DFT results

* gas-phase reaction As(nPr)3 → AsH(nPr)2 + propene: ωB97M(2)//PBE0-D3(BJ) (remark: not checked against measurements) activation enthalpy at 298 K (one step) 278.0 kJ/mol
* an interstitial O2 molecule in amorphous In-Ga-Zn oxide (In:Ga:Zn = 3:2:1): HSE06 (relaxed in HSE06) (remark: a learned potential made the glass; not checked against measurements, and a related check on crystals missed) standard deviation over sites beside voids of the transition level (0/-2) 0.24 eV, standard deviation over sites beside voids of the transition level (0/-1) 0.40 eV, standard deviation over sites beside voids of the transition level (-1/-2) 0.21 eV
* (001) face of silicon (2×1 structure, rest of the surface covered with H), band of the C-Si stretch of SiH2 bonded to C and Cl (mixed with the skeletal bend at C bonded to four Si; one mode per cell) at the reacting site after the step SiH2Cl2(g) → SiH2Cl* + Cl* (at the two atoms of one dimer (bare Si and bare C)), 2.4 nm² surface cell: DFT (PBEsol) (remark: not checked against measurements; the product may have lower forms) infrared intensity (per cell, field normal to the surface) 58 km/mol
* a-InGaZnO4 at a low density of 4.75 g/cm³, Ga atom (bonded to 4 O; to 5 O without the defect; 2.20 Å from the defect) at an O vacancy (charge 0; the missing O was bonded to 1 In, 1 Ga and 2 Zn; nearest metals Zn at 2.1 Å, Ga at 2.2 Å, In at 2.3 Å, Zn at 2.4 Å and Zn at 3.0 Å): r2SCAN meta-GGA (remark: such values missed their lab check; a learned potential made the glass) quadrupole coupling C_Q of ⁷¹Ga 27.1 MHz, field-gradient asymmetry η 0.56
* rutile modification of TiO2, (001) epi film, biaxial strain -2%, SG P42/mnm, ideal rutile axes a ≤ b: DFT (PBEsol) (remark: the same calculation in r2SCAN+rVV10 missed its lab check; r2SCAN+rVV10 missed a lab check of how strain shifts anatase's soft mode; undoped rutile TiO2 comes out much too soft) soft-mode frequency along a 123 cm-1, soft-mode frequency along b 123 cm-1, soft-mode frequency along c 104 cm-1, soft-mode share of the ionic permittivity along a 0.97, soft-mode share of the ionic permittivity along b 0.97, soft-mode share of the ionic permittivity along c 1
* Al/F co-substituted anatase TiO2 with 2 Al on the Ti sublattice and 2 F on the O sublattice per 8 f.u., relaxed to zero stress, lowest-energy configuration sampled, SG P2221: DFT (PBEsol) (remark: not checked against measurements) lowest zone-center optical phonon (24-atom cell, no LO-TO splitting) 64 cm-1, highest zone-center optical phonon (24-atom cell, no LO-TO splitting) 838 cm-1
* bare, unpassivated (10-10) AlN, C atom (in C2H6N; bonded to 3 H and N; C-N 1.44 Å) of the adsorbed product of the step Hf(NMe2)4 → Hf(NMe2)3* + NMe2*, adsorption density 1.08 nm⁻²: HSE06 ΔSCF on r²SCAN+rVV10 geometries (remark: not checked against measurements; the product may have lower forms) core-level C 1s binding-energy shift (relative to C bonded to 3 H and N in gaseous Hf(NMe2)4) -0.56 eV
* calcium monosilicide (Cmcm), Vac(Si) center: r²SCAN + transition-state theory with r²SCAN vibrations (remark: this method missed its lab check on diffusion in compounds; a lower path may exist; uses lower magnetic states in which it wasn't relaxed) log10 of the defect's own diffusion coefficient in cm²/s at 300 °C (along b) -29.9
* gas-phase ligand exchange Ru(dmpd)2 + AlH3 → RuH(dmpd) + AlH2(dmpd), dmpd: 2,4-dimethylpentadienyl: ωB97X-D3(BJ) transition-state entropy at 298 K and 1 bar (relative to the separated reactants, singlet path, step 1 of 2) -152.9 J/(mol K), zero-point contribution to the transition-state enthalpy (relative to the separated reactants, singlet path, step 1 of 2) 6.8 kJ/mol
* aqueous species AgI2⁻, linear singlet complex: B3LYP-D4/C-PCM with no outer waters bond length from Ag to I 2.679 Å
* W(110), with half a layer of O in threefold hollows (2×1), reaction H2 → H* + H* (with one H going to the surface's O), 1.13 nm² cell: optB88-vdW//r²SCAN+rVV10 (remark: not checked against measurements) reaction energy (from the separated reactants to the adsorbed products) 0.03 eV
* an isolated pair of neutral He and Si atoms, lowest electronic state found, relative to the separate atoms: scalar-relativistic MP2 (remark: not checked against measurements) interaction energy (0.25 Å apart) 465.9 eV, interaction energy (0.3 Å apart) 331.1 eV, interaction energy (0.35 Å apart) 247.6 eV, interaction energy (0.4 Å apart) 189.8 eV, interaction energy (0.45 Å apart) 146.3 eV, interaction energy (0.5 Å apart) 112.6 eV
* amorphous oxide with a metal composition of In:Ga:Zn = 5:1:6, In atom (with a share of the trapped electrons; neighbours O at 2.07, 2.11 and 2.14 Å; H at 2.40 Å; nearest metal In at 2.79 Å; 2.09 Å from the defect) at an O vacancy holding one H (charge -1; as H on metal; the missing O was bonded to 2 In and 2 Zn; nearest metals Zn at 2.0 Å, Zn at 2.1 Å, In at 2.1 Å, In at 2.3 Å and In at 3.7 Å): HSE06 ΔSCF on r²SCAN geometries (remark: not checked against measurements; a learned potential made the glass; metals trap two of the electrons, and in HSE06 such forms are almost never as stable as charge +1; includes a lasting rearrangement of the glass; without the cell's charged background, about 0.2 eV higher per unit of positive charge) core-level In 3d binding-energy shift (relative to its element's mean in the defect-free film) -0.16 eV
* reaction Ir(MeCp)(chd)* → Ir(MeCp)* + chd* on Ir(211), chd: 1,3-cyclohexadiene: harmonic transition-state theory on RPBE//rev-vdW-DF2 (remark: DFT didn't follow the whole path; an earlier saddle may be higher) log10 of the forward rate constant in s⁻¹ (200 °C) 7.3, log10 of the forward rate constant in s⁻¹ (300 °C) 8.3, log10 of the forward rate constant in s⁻¹ (400 °C) 9.0, log10 of the backward rate constant in s⁻¹ (300 °C, per site at unit coverages) -9.5, log10 of the reaction probability per collision from the gas (300 °C) 0.0
* amorphous SiO2 with 4.1 OH per nm², C atom (bonded to H, C and N; one of 2 alike) of intact adsorbed 1,3-dimethylimidazol-2-ylidene, coverage 0.69 per nm²: PBEsol ΔSCF on r²SCAN+rVV10 geometries (remark: not checked against measurements; one small patch, and a learned potential made the glass; the surface is metastable, as it has a lower form; at best metastable, as a reacted form is lower) core-level C 1s binding-energy shift (relative to C bonded to H, C and N in gaseous IMe) 1.14 eV
* β-Si3N4(0001) (6.0 NH2/nm², 6.0 NH/nm²), C atom (bonded to 3 H and O; one of 4 alike) of intact adsorbed Hf(OMe)4, adsorption density 0.67 nm⁻²: r²SCAN ΔSCF on r²SCAN+rVV10 geometries (remark: not checked against measurements) core-level C 1s binding-energy shift (relative to C bonded to 3 H and O in gaseous Hf(OMe)4) -1.55 eV, initial-state part of the C 1s shift (relative to C bonded to 3 H and O in gaseous Hf(OMe)4) -0.51 eV, final-state (screening) part of the C 1s shift (relative to C bonded to 3 H and O in gaseous Hf(OMe)4) -1.04 eV
* N + Au system (two neutral atoms in free space), lowest electronic state found, unrestricted calculation: scalar-relativistic r²SCAN expectation value of S² (1.8 Å apart) 2.02
* gaseous WCl5(NCMe)⁻, triplet, anion of: (acetonitrile)pentachlorotungsten: ωB97X-D3(BJ) highest Hirshfeld spin population on one Cl atom 0.14, Hirshfeld spin population on the acetonitrile ligand 0.11
* amorphous Ga-Zn mixed oxide with a molar Ga-to-Zn ratio of 1:5, O atom (neighbours Zn at 1.96 Å (which has 4 O), Zn at 1.98 Å (4 O), Zn at 1.99 Å (3 O), Zn at 2.09 Å (4 O); 3.19 Å from the defect) at an O vacancy holding one H (charge 0; as H on metal; the missing O was bonded to 5 Zn; nearest metals Zn at 2.0 Å, Zn at 2.2 Å, Zn at 2.2 Å, Zn at 2.4 Å and Zn at 2.4 Å): r2SCAN meta-GGA (remark: a learned potential made the glass; it may ionize in a larger cell; this form is never the stable one in HSE06) net s spin on the atom (in its PAW sphere) 0.005 electrons, net p spin on the atom (in its PAW sphere) 0.026 electrons
* D022 Al3Nb(112) / 7 atomic planes of Ta-terminated rock-salt TaN(111) / D022 Al3Nb(112) junction, stack listed bottom to top, 3:10:3 surface unit cells, maximum strain 1.4%, twist between close-packed rows of successive crystals 28° then 28°, leads aligned: PBEsol + Landauer transport (remark: the same calculation in r2SCAN missed its lab check on sharp joins of pure metals; an idealized interface; sensitive to the cell, as the crystal has few channels; a lower structure may exist) specific resistance 17.0 fΩ m², mean electron reflection probability 64.5 %, Landauer conductance per area 0.03804 ×10¹⁵ S/m²
* AlCpI adsorbed on Al-terminated γ-TiAl(110): rev-vdW-DF2 net Bader charge on the adsorbate -0.79 e, work function change on adsorption (one adsorbate per 1.37 nm²) -0.05 eV, highest harmonic wavenumber of the adsorbate 3138 cm-1
* gas-phase fragmentation of SiH3(NSi2H6) into separated NSi2H6⁺ (isomerized) and SiH3⁻ ions by inelastic electron scattering: PBE0-D3(BJ)//ωB97X-D3(BJ) (remark: not checked against measurements) thermochemical threshold energy at 0 K 9.00 eV
* SnO2 (P42/mnm) with P on 6.25% of the Sn sites (1.7×10²¹ cm⁻³), periodic array of neutral dopants, at the undoped r2SCAN lattice, no spin-orbit coupling: LAK on r²SCAN geometries (remark: not checked against measurements) Fermi level above the conduction band edge (undoped host with as many electrons in rigid bands) 1.537 eV, density of states at the Fermi level (undoped host with as many electrons in rigid bands) 2.3e+21 per eV per cm³
* aqueous half-reaction [Mn(OH)(H2O)5]²⁺ + H⁺ + e⁻ ⇌ [Mn(H2O)6]²⁺: ωB97M-V/SMD//B3LYP-D4 with no outer waters (remark: this method missed its lab check; the method's mean absolute error on like measurements is 0.49 V) standard reduction potential vs SHE 1.79 V
* Mg + K system (two neutral atoms in free space), lowest-lying state found, central collision (b = 0), energy in the centre-of-mass frame: scalar-relativistic PBE0 (remark: not checked against measurements) distance of closest approach (at 1000 eV) 0.4146 Å, distance of closest approach (at 3000 eV) 0.2513 Å
* bare Pt(111) versus amorphous SiO2 with 4.1 OH per nm², initial uptake of dicarbonyl(methylcyclopentadienyl)(nitrosyl)molybdenum with no inhibitor, precursor at 10 Pa: transition-state theory on optB88-vdW//r²SCAN+rVV10 (no better than guessing on published processes) (remark: r2SCAN+rVV10 missed its lab check on sticking probabilities; first steps on ideal surfaces, not a film's selectivity; one patch of a glass that a learned potential made; the limits are for a further step that takes 1 s or no time; the slab has a lower form; this approach missed its lab check on selectivity; uptake on Pt(111) may be too high) lower limit of log10 of the uptake rate on Pt(111) over that on SiO2 (150 °C) 0.0, upper limit of log10 of the uptake rate on Pt(111) over that on SiO2 (150 °C) 11.1
* W_Zr point defect in suspended monolayer 1T-ZrS2: HSE06 hybrid DFT (remark: such values missed their lab check) transition level above valence band (0/-1) 1.48 eV, transition level below conduction band (0/-1) 0.57 eV, transition level relative to the vacuum level (0/-1) -5.63 eV
* rock salt AlN with Hf on 6.25% of the cation sites and compensating vacancies on 2.08% of the cation sites, stress-free, one quasi-random Al44Hf3N48 cell: DFT-LDA (remark: not checked against measurements) lattice constant a 4.057 Å
* gaseous CdMe2⁺, doublet, cation of: dimethylcadmium: ωB97X-D3(BJ) Hirshfeld charge on the Cd atom 0.67 e, Hirshfeld charge on each methyl ligand 0.17 e, Hirshfeld spin population on the Cd atom 0.01, Hirshfeld spin population on each methyl ligand 0.49
* aqueous Si–Sn oxidation reaction between H2O2 and the SiH3–SnH3 molecular cluster model of SiGeSn, stepwise oxidative pathway, 1 M etchant, 3 added explicit waters: B3LYP-D4/C-PCM (remark: this method missed its lab check) Gibbs energy rise at 25 °C (between the two points that set ωB97M-V's barrier) 100.8 kJ/mol
* NH3 adsorbed on the clean m-HfO2(-111) surface, molecular adsorption, coverage 0.76 nm⁻²: RPBE-D3//r²SCAN+rVV10 adsorption energy (negative if bound) -1.21 eV
* 4H-SiC(0001) surface with each outermost Si atom capped by a single H, reaction Si-H* + MoO2Cl2 → Si-MoO2Cl* + HCl, surface cell area 0.98 nm²: ωB97M-V//r²SCAN+rVV10 (remark: not checked against measurements; on the hexagonally stacked one of this polytype's two terraces) reaction energy (from the separated reactants to the adsorbed products) 0.86 eV, reaction energy (from the separated reactants to the separated products) 1.09 eV, desorption energy of the gaseous product 0.23 eV